Task: estimate the optB88-vdW result for Ta3PdPt2 (P4/mmm).
Answer: average DOS within approximately ±0.2 eV of the Fermi level 0.663 states/eV per atom

Q: What does PET-OMAD-S (machine-learned potential) give for Y₃NbO₇ (Cmcm, #63) (biaxially strained by +1.6% in the (001) plane)?
A: The mean atomic volume is 13.1 Å³ per atom.

Task: estimate the DFT-PBEsol result for Ca₂MnS₃ (P3̄m1, #164) (with the lattice vectors of Ca₂MgS₃).
Answer: net magnetization 0.83 μ_B/atom

Task: estimate the PBEsol+DMFT result for MnAl2B2 (P4/mbm).
Answer: largest screened d-shell local moment in the paramagnetic phase 1.059 μ_B, highest instantaneous on-site magnetic moment of the d electrons 2.099 μ_B and quasiparticle mass enhancement 2.106

Q: What does DFT-HSE06 give for Zr₃ZnIn₂ (P4/mmm, #123)?
A: The average DOS within approximately ±0.2 eV of the Fermi level is 0.464 states/eV per atom.

Q: What does rVV10 give for YAgSe₂ (R3̄m, #166) (remark: doubtful)?
A: The directional harmonic mean hole mass ⟨1/mh*⟩⁻¹ is 0.310 mₑ.

Task: estimate the rev-vdW-DF2 result for Cu4HfZrSe6 (Pm) (-0.8% uniaxial strain along [010]).
Answer: mean atomic volume 21.5 Å³ per atom

Task: estimate the DFT-PBEsol result for Gd₂AgPtAl₈Ge₄ (C2/m, #12).
Answer: net magnetization 0.88 μ_B/atom